Computed values

Formula; System; Theory; Remark; Initial-state ΔBE(O 1s) vs. the O mean in the defect-free film [eV]; Initial-state contribution to the O 1s binding energy shift, referenced to the same atom with no defect present [eV]
amorphous form of InGaZnO₄; "O atom (neighbours Ga at 1.85 Å (which has 4 O), In at 2.05 Å (5 O), Zn at 2.09 Å (5 O); 2.68 Å from the defect) at an O vacancy (charge +2; the missing O was bonded to 1 In, 1 Ga and 1 Zn; nearest metals Ga at 2.3 Å, In at 2.5 Å, Zn at 2.7 Å, Ga at 2.7 Å and Ga at 3.2 Å)"; r2SCAN; "not checked against measurements; a learned potential made the glass; without the cell's charged background, about 0.2 eV higher per unit of positive charge; with the core hole its sign may differ"; 0.30; 0.65